Calculated properties

compound  space group  case  theory  result
(101) Ruddlesden–Popper Sr2FeO3F surface  -  outermost layer a half-occupied layer of Fe2O2, subsurface OF  r2SCAN+U  occupied surface-state energy referenced to the valence band top 0.15 eV; depth of empty surface states below the conduction band minimum 0.38 eV; direction-averaged surface stress (tensile positive) 1.7 N/m
HfZrO4 (HZO)  P-4m2  vacancy on the Zr sublattice  r2SCAN with HSE06 band edges  unpaired electron count at charge -2 0.00; unpaired electron count at charge -4 0.00